{"formula": "amorphous InGaZnO4 with a low mass density of 4.75 g cm⁻³", "case": "O atom (bonded to 1 In, 1 Ga and 1 Zn at 1.82 to 2.10 Å) (the higher in coupling of 2 such), pristine, quenched model 8", "xc": "r²SCAN with semicore states", "remark": "such values missed their lab check; a learned potential made the glass", "electric quadrupole coupling constant C_Q of the O-17 nucleus [MHz]": 5.86}